Computed values

the gas-phase reaction BiMe3 + HF → BiMe2F + CH4; PBE0-D3(BJ) (remark: not checked against measurements; the barrier from the reactants' complex may be much higher); one-step activation enthalpy at 298 K relative to the separated reactants 90.6 kJ mol⁻¹; ΔS^‡ of the elementary step at 298 K and 1 bar, vs. separated reactants -132 J/(mol K)
the gas-phase reaction ZrCp2Me2 + HF → ZrCp2MeF + CH4; CCSD(T)//PBE0-D3(BJ) (remark: not checked against measurements; the reactants first form a complex; the barrier from the reactants' complex may be much higher); one-step activation enthalpy at 298 K relative to the separated reactants -2.5 kJ mol⁻¹
gas-phase reaction Mo(N(CH3)2)4 + SiH3OH → Mo(N(CH3)2)3(OSiH3) + HN(CH3)2, second reactant: a molecular model of a lone silanol, in its smallest model; surface modeled: silica; r²SCAN-D4//ωB97X-D3(BJ) (remark: not checked against measurements); enthalpic barrier at 298 K from infinitely separated reactants along the singlet reaction path -21.8 kJ mol⁻¹
gas-phase reaction SiMeCl3 + H2O → SiMeCl2(OH) + HCl; CCSD(T)//PBE0-D3(BJ) (remark: not checked against measurements; the barrier from the reactants' complex may be much higher); one-step activation enthalpy at 298 K relative to the separated reactants 84.1 kJ mol⁻¹
Ta(CH$_3$)$_3$Cl$_2$ + SiH$_4$ → Ta(SiH$_3$)(CH$_3$)$_2$Cl$_2$ + CH$_4$ (silylation, gas phase); ωB97M-V//ωB97X-D3(BJ) (remark: not checked against measurements); enthalpic barrier at 298 K from infinitely separated reactants along the singlet reaction path 122.1 kJ mol⁻¹
the gas-phase reaction Mo(acac)3 → Mo(acac)2(CH3) + CH3C(O)CHCO, acac: acetylacetonate; ωB97M(2)//PBE0-D3(BJ) (remark: the same calculation in ωB97M-V missed its lab check on main-group barriers; the saddle lies below the separated products; a bond opens before this saddle, over an unknown barrier); Eyring activation enthalpy at 298 K (single step) 265.5 kJ mol⁻¹
gas-phase reaction SiH3(NiPr2) + NH3 → SiH2(NH2)(NiPr2) + H2; ωB97M(2)//PBE0-D3(BJ) (remark: not checked against measurements; the barrier from the reactants' complex may be much higher); one-step activation enthalpy at 298 K relative to the separated reactants 157.6 kJ mol⁻¹
MoCl$_4$ + HN(CH$_3$)$_2$ → Mo(N(CH$_3$)$_2$)Cl$_3$ + HCl (protonolysis, gas phase); PW6B95-D3(BJ)//ωB97X-D3(BJ) (remark: the same calculation in ωB97M-V missed its lab check on activation energies); TS enthalpy relative to isolated reactants (triplet surface, T = 298 K) 32.6 kJ mol⁻¹
gas-phase reaction TeH(NHtBu) → Te + tBuNH2; PBE0-D3(BJ) (remark: not checked against measurements; the products need a change of spin); one-step enthalpy of the transition state relative to the reactants at 298 K 135.8 kJ mol⁻¹; one-step activation entropy at 298 K and 1 bar -2 J/(mol K)
gas-phase reaction Al(CH3CH(CH3)O)(CH3)2 + Si(O)(OSiH3)3 → Al(CH3CH(CH2)O)(CH3)2 + Si(OH)(OSiH3)3, second reactant: a molecular model of a non-bridging oxygen, which is an Si-O radical; surface modeled: silica; PBE0-D3(BJ)//ωB97X-D3(BJ) (remark: not checked against measurements; the saddle lies below the separated products); activation enthalpy at 298 K relative to the separated reactants on the doublet surface -139.9 kJ mol⁻¹
gas-phase reaction Al(C2H5)2(CH3) → AlH(C2H5)(CH3) + C2H4; rev-vdW-DF2//PBE0-D3(BJ) (remark: the same calculation in ωB97M-V missed its lab check on main-group barriers; the saddle lies below the separated products); Eyring activation enthalpy at 298 K (single step) 103.6 kJ mol⁻¹
metathesis reaction Ni(CH$_2$CHCH$_2$)$_2$ + Si$_2$H$_6$ → NiH(CH$_2$CHCH$_2$) + CH$_2$CHCH$_2$SiH$_2$SiH$_3$ in the gas phase; ωB97M-V//ωB97X-D3(BJ) (remark: not checked against measurements; the saddle lies below the separated products); enthalpic barrier at 298 K from infinitely separated reactants along the singlet reaction path 63.3 kJ mol⁻¹
gas-phase reaction between MoO$_2$F$_2$ and SiH$_3$ yielding MoO$_2$F and SiH$_3$F by abstraction; PW6B95-D3(BJ)//ωB97X-D3(BJ) (remark: the same calculation in ωB97M-V missed its lab check on activation energies; a far lower saddle may exist); activation enthalpy at 298 K relative to the separated reactants on the doublet surface -18.6 kJ mol⁻¹
the gas-phase ligand exchange Pt(CH3)2(cod) + BH3 → PtH(CH3)(cod) + BH2CH3, cod: 1,5-cyclooctadiene; r²SCAN-D4//ωB97X-D3(BJ) (remark: not checked against measurements); enthalpic barrier at 298 K from infinitely separated reactants along the singlet reaction path -19.6 kJ mol⁻¹
gas-phase reaction NCCHO → HCN + CO; RPBE//PBE0-D3(BJ) (remark: the same calculation in ωB97M-V missed its lab check on main-group barriers); Eyring activation enthalpy at 298 K (single step) 243.6 kJ mol⁻¹
Al(CH$_3$)$_3$ + SiHCl$_3$ → Al(SiCl$_3$)(CH$_3$)$_2$ + CH$_4$ (silylation, gas phase); PW6B95-D3(BJ)//ωB97X-D3(BJ) (remark: not checked against measurements); enthalpic barrier at 298 K from infinitely separated reactants along the singlet reaction path 105.3 kJ mol⁻¹
gas-phase reaction AsH2(hmds) → AsH + SiMe3(NHSiMe3), hmds: bis(trimethylsilyl)amido; ωB97M-V//PBE0-D3(BJ) (remark: not checked against measurements; the products need a change of spin); one-step enthalpy of the transition state relative to the reactants at 298 K 186.1 kJ mol⁻¹; G$_{TS}$ − G$_{reactants}$ at 298 K and 1 bar, single step 185 kJ mol⁻¹; G$_{TS}$ − G$_{reactants}$ at 500 K and 1 bar, single step 185 kJ mol⁻¹; G$_{TS}$ − G$_{reactants}$ at 700 K and 1 bar, single step 186 kJ mol⁻¹
gas-phase reaction V(OiPr)4 → V(OH)(OiPr)3 + propene; ωB97M(2)//PBE0-D3(BJ) (remark: not checked against measurements); one-step enthalpy of the transition state relative to the reactants at 298 K 244.1 kJ mol⁻¹
gas-phase ligand exchange Ru(CH3)Cp(CO)2 + SiH2Cl2 → RuCpCl(CO)2 + SiH2ClCH3; r²SCAN-D4//ωB97X-D3(BJ) (remark: not checked against measurements; part of the path wasn't followed, so the barrier may be higher); enthalpic barrier at 298 K from infinitely separated reactants along the singlet reaction path 137.4 kJ mol⁻¹
gas-phase reaction MoO2Br2 + SiF(OSiH3)3 → MoO2BrF + SiBr(OSiH3)3, second reactant: a molecular model of a fluoride; surface modeled: silica; ωB97M-V//ωB97X-D3(BJ) (remark: not checked against measurements); enthalpic barrier at 298 K from infinitely separated reactants along the singlet reaction path 100.1 kJ mol⁻¹
gas-phase reaction Ga(NMe2)3 + H2S → Ga(NMe2)2(SH) + HNMe2; r²SCAN-D4//PBE0-D3(BJ) (remark: not checked against measurements; the reactants first form a complex; the barrier from the reactants' complex may be much higher); one-step activation enthalpy at 298 K relative to the separated reactants -19.2 kJ mol⁻¹
gas-phase reaction GeF4 + H2S → GeF3(SH) + HF; ωB97M-V//PBE0-D3(BJ) (remark: not checked against measurements; the barrier from the reactants' complex may be much higher); one-step activation enthalpy at 298 K relative to the separated reactants 83.9 kJ mol⁻¹; Δ‡G (one step, 298 K, 1 bar, from separated reactants) 124 kJ mol⁻¹; Δ‡G (one step, 500 K, 1 bar, from separated reactants) 153 kJ mol⁻¹; Δ‡G (one step, 700 K, 1 bar, from separated reactants) 181 kJ mol⁻¹
gas-phase reaction InMe2(O2CH) → InHMe2 + CO2; CCSD(T)//PBE0-D3(BJ) (remark: not checked against measurements); one-step enthalpy of the transition state relative to the reactants at 298 K 155.7 kJ mol⁻¹
gas-phase reaction Ga(OEt)3 → GaH(OEt)2 + MeCHO; PBE0-D3(BJ) (remark: not checked against measurements); one-step enthalpy of the transition state relative to the reactants at 298 K 144.9 kJ mol⁻¹; one-step activation entropy at 298 K and 1 bar 2 J/(mol K)
oxidative addition IrCl(CO)3(g) + HCl(g) → IrHCl2(CO)3(g); PBE0-D3(BJ)//ωB97X-D3(BJ) (remark: the same calculation in ωB97M-V missed its lab check on activation energies); enthalpic barrier at 298 K from infinitely separated reactants along the singlet reaction path 74.8 kJ mol⁻¹
the gas-phase reaction BCl2(NHEt) → BHCl2 + HN=CHMe; r²SCAN-D4//PBE0-D3(BJ) (remark: not checked against measurements); one-step enthalpy of the transition state relative to the reactants at 298 K 230.2 kJ mol⁻¹
gas-phase reaction Si(CH3)3(OCH3) + cyclo[OSiH2OSiH2OSiH2OSiH2] → Si(CH3)3(OSiH2OSiH2OSiH2OSiH2OCH3), second reactant: a molecular model of a siloxane ring of four Si; surface modeled: silica; ωB97M-V//ωB97X-D3(BJ) (remark: not checked against measurements); enthalpic barrier at 298 K from infinitely separated reactants along the singlet reaction path 94.8 kJ mol⁻¹
gas-phase reaction GeMe3(OtBu) → GeMe3(OH) + Me2C=CH2; r²SCAN-D4//PBE0-D3(BJ) (remark: not checked against measurements); one-step enthalpy of the transition state relative to the reactants at 298 K 221.7 kJ mol⁻¹
ZrCl$_4$ + Si$_2$H$_6$ → Zr(SiH$_3$)Cl$_3$ + SiH$_3$Cl (silylation, gas phase); CCSD(T)//ωB97X-D3(BJ) (remark: not checked against measurements; its basis overbinds saddles with such heavy atoms, so the barrier is probably too low); enthalpic barrier at 298 K from infinitely separated reactants along the singlet reaction path 150.8 kJ mol⁻¹
gas-phase reaction SiPh(OMe)3 + NH3 → SiPh(NH2)(OMe)2 + MeOH; ωB97M(2)//PBE0-D3(BJ) (remark: not checked against measurements; the barrier from the reactants' complex may be much higher); one-step activation enthalpy at 298 K relative to the separated reactants 122.4 kJ mol⁻¹
metathesis reaction CrO$_2$Cl$_2$ + AlH$_3$ → CrH(O)$_2$Cl + AlH$_2$Cl in the gas phase; CCSD(T)//ωB97X-D3(BJ) (remark: not checked against measurements; its basis overbinds saddles with such heavy atoms, so the barrier is probably too low); enthalpic barrier at 298 K from infinitely separated reactants along the singlet reaction path -15.7 kJ mol⁻¹
gas-phase reaction TeEt2 + NH3 → TeEt(NH2) + C2H6; r²SCAN-D4//PBE0-D3(BJ) (remark: not checked against measurements; the barrier from the reactants' complex may be much higher); one-step activation enthalpy at 298 K relative to the separated reactants 257.6 kJ mol⁻¹